Simulation summary

Calculations on the Σ9 (114) twin boundary in B20 CoSi with r²SCAN + Landauer transport (remark: this method missed its lab check on pure metals' clean boundaries; sensitive to the cell, as the crystal has few channels; may not be converged) yield a specific resistance of one spin channel alone (spin up) of 81.7 fΩ m² and a specific resistance of one spin channel alone (spin down) of 95.0 fΩ m².
Calculations on the Mn-doped Σ9 (221)[1-10] symmetric tilt grain boundary in fcc Rh (substitutional solute on the Rh site, 4.62 atoms nm⁻²) with PBEsol + Landauer transport (remark: the same calculation in r2SCAN missed its lab check on pure metals' clean boundaries; what a magnetic solute adds depends strongly on the functional; may not be converged) yield a specific resistance of one spin channel alone (spin up) of 0.879 fΩ m² and a specific resistance of one spin channel alone (spin down) of 1.25 fΩ m².
With r²SCAN + Landauer transport, we obtain for the Mn impurity in a Σ7 [-111](321) symmetric tilt boundary of BCC Mo (substitutional solute on the Mo site, 1.08 atoms nm⁻²) (remark: this method missed its lab check on pure metals' clean boundaries; the functionals differ widely on the added resistance; what a magnetic solute adds depends strongly on the functional; the functionals differ on the solute's moment; may not be converged) a specific resistance of one spin channel alone (spin up) of 1.68 fΩ m² and a specific resistance of one spin channel alone (spin down) of 1.66 fΩ m².